Calculated properties

Ta3WMo (C2/m) by DFT-r2SCAN -> elastic constant (C44) 81.3 GPa, elastic constant (C55) 94.9 GPa, elastic constant (C66) 84.2 GPa, elastic constant (C15) -1.2 GPa, elastic constant (C25) -13.7 GPa, elastic constant (C35) 13.1 GPa
Ru2MnAl (P4/mmm, No. 123) by DFT-r2SCAN -> elastic constant (C11) 409 GPa, elastic constant (C12) 90.9 GPa, elastic constant (C13) 151 GPa, elastic constant (C33) 339 GPa, elastic constant (C44) 158 GPa, elastic constant (C66) 103 GPa
CaZnOS (Cmc2_1, No. 36) by DFT-r2SCAN -> elastic constant (C44) 34.2 GPa, elastic constant (C55) 29.7 GPa, elastic constant (C66) 43.3 GPa
(H6IO6)(HSO4) (P-1, No. 2) by r2SCAN+rVV10 -> elastic constant (C11) 40.8 GPa, elastic constant (C12) 9.0 GPa, elastic constant (C13) 8.8 GPa, elastic constant (C22) 21.8 GPa, elastic constant (C23) 14.4 GPa, elastic constant (C33) 21.9 GPa